Formula, Symmetry, Functional, Result
C26H32N6NiO8, #2, r²SCAN+rVV10, average Bader volume per N atom 10.6 Å³; average Bader volume per H atom 5.0 Å³; average Bader volume per Ni atom 9.1 Å³; average Bader volume per C atom 10.3 Å³; average Bader volume per O atom 15.3 Å³
FeRuRh3, #11, r²SCAN, average Bader volume per Fe atom 10.0 Å³; average Bader volume per Ru atom 14.0 Å³; average Bader volume per Rh atom 14.4 Å³
Ra3Pb(SO4)4, #6, r²SCAN, average Bader volume per Ra atom 26.6 Å³; average Bader volume per Pb atom 21.6 Å³; average Bader volume per S atom 3.5 Å³; average Bader volume per O atom 15.2 Å³
Li2WSiN4, #82, r²SCAN, average Bader volume per Li atom 3.3 Å³; average Bader volume per W atom 11.8 Å³; average Bader volume per Si atom 3.3 Å³; average Bader volume per N atom 17.3 Å³
NpCl2F5, #2, r²SCAN+rVV10, average Bader volume per Np atom 15.3 Å³; average Bader volume per Cl atom 27.4 Å³; average Bader volume per F atom 15.9 Å³
CuPuBr5, C2/c, r²SCAN+U+rVV10, average Bader volume per Cu atom 15.9 Å³; average Bader volume per Pu atom 19.6 Å³; average Bader volume per Br atom 38.3 Å³
C20H13N3OS, #2, r²SCAN+rVV10, average Bader volume per C atom 10.4 Å³; average Bader volume per H atom 6.2 Å³; average Bader volume per O atom 14.0 Å³; average Bader volume per N atom 16.1 Å³; average Bader volume per S atom 19.4 Å³
Sr2Co4GaSi3, #99, r²SCAN, average Bader volume per Sr atom 17.6 Å³; average Bader volume per Co atom 15.1 Å³; average Bader volume per Ga atom 18.6 Å³; average Bader volume per Si atom 18.2 Å³